* pristine (0001) facet of α-phase Al2O3, surface Al atom (bonded to 3 O, and to Cl of the adsorbate; 0.4 Å above the adsorbate-free surface's top heavy atom; Al-O 1.71 to 1.81 Å, Al-adsorbate Cl 2.23 Å) beside intact adsorbed SnCl4, surface coverage 0.73 nm⁻²: r2SCAN ΔSCF on r2SCAN+rVV10 geometries (remark: its lab check passed, but had no case like this; partly dissociated, with a bond stretched by over 18%; its calibration, in a metal, may not carry over; at best metastable, as a reacted form is lower) Al 2p3/2 binding energy (referenced to the vacuum level of the adsorbate-free surface, calibrated to one measured line) 78.84 eV
* AlN(0001), with three F for every four top Al atoms, surface Al atom (bonded to 3 N, and to C of the adsorbate; 1.8 Å below the adsorbate-free surface's top heavy atom) beside reacted ZnEt2 (split into C2H5Zn (on F) and C2H5 (on Al)), coverage 1.00 per nm²: HSE06 ΔSCF on r2SCAN+rVV10 geometries (remark: its lab check passed, but had no case like this; the slab has an unscreened polarization field; the slab's own field lowers the top's lines by roughly 0.55 eV against the substrate's; its calibration, in a metal, may not carry over; other products may be lower) Al 2p3/2 binding energy (referenced to the vacuum level of the adsorbate-free surface, calibrated to one measured line) 80.56 eV